First-principles data

## BaCrP (P4/nmm)
r²SCAN+rVV10 results
largest atomic moment: 3.04 μB
magnetisation: 0.00 T
size of the spin polarisation at Fermi level: 0.00 %
lead of parallel spins over the best other order: -277 meV per magnetic atom

## W₁₁VO₃₃ (P1, #1)
r2SCAN results
remark: the magnetic order is undecided
largest atomic moment: 0.66 μB
magnetisation: 0.01 T
size of the spin polarisation at Fermi level: 19 %
lead of parallel spins over the best other order: 5 meV per magnetic atom

## Ni₂Co₁₀Ta₃Ge (Fmmm, #69)
r2SCAN results
remark: the magnetic order is undecided
largest atomic moment: 0.90 μB
magnetisation: 0.43 T
size of the spin polarisation at Fermi level: 81 %
lead of parallel spins over the best other order: 4 meV per magnetic atom

## B2 NiMn
r2SCAN results
largest atomic moment: 3.78 μB
magnetisation: 2.25 T
size of the spin polarisation at Fermi level: 40 %
lead of parallel spins over the best other order: 139 meV per magnetic atom

## V₅AuNa₁₈Cl₃₆ (P2/m, #10)
HSE06 results
remark: the magnetic order is undecided
largest atomic moment: 1.75 μB
magnetisation: 0.07 T
lead of parallel spins over the best other order: 0.0 meV per magnetic atom

## Ti₄CaSiN₃ (P4/nmm, #129)
r2SCAN results
remark: the magnetic order is undecided
largest atomic moment: 0.15 μB
magnetisation: 0.00 T
size of the spin polarisation at Fermi level: 0.00 %
lead of parallel spins over the best other order: -1 meV per magnetic atom

## α-copper arsenate (P2₁/c, #14)
r2SCAN results
largest atomic moment: 0.68 μB
magnetisation: 0.00 T
lead of parallel spins over the best other order: -16 meV per magnetic atom

## Lu3HfV4O12 (P21/m)
r2SCAN results
remark: the magnetic order is undecided
largest atomic moment: 1.72 μB
magnetisation: 0.00 T
size of the spin polarisation at Fermi level: 0.00 %
lead of parallel spins over the best other order: -12 meV per magnetic atom

## Mn₃HfSe₈O₂₄ (P1̄, #2)
HSE06 results
remark: the magnetic order is undecided
largest atomic moment: 2.61 μB
magnetisation: 0.00 T
lead of parallel spins over the best other order: 0.0 meV per magnetic atom

## PdY₃ (Pnma, #62)
r2SCAN results
largest atomic moment: 0.07 μB
magnetisation: 0.07 T
size of the spin polarisation at Fermi level: 7 %

## Sn₃HgAg₇GdTe₄Se₈ (P1, #1)
r²SCAN+rVV10 results
remark: the magnetic order is undecided
largest atomic moment: 6.98 μB
magnetisation: 0.12 T
lead of parallel spins over the best other order: 0.0 meV per magnetic atom

## Ti₈YbO₆ (P2/m, #10)
r2SCAN results
remark: the magnetic order is undecided
largest atomic moment: 0.26 μB
magnetisation: 0.02 T
size of the spin polarisation at Fermi level: 50 %
lead of parallel spins over the best other order: 0.0 meV per magnetic atom